DFT results

According to GGA-PBEsol, a sheet of Bi6SeS2Te6 (remark: doubtful: the cell and its end members may not have kept one structure) has an E_mix (reference: Bi2SeTe2 and Bi2STe2 sheets of the same type) of 2.361 meV/atom.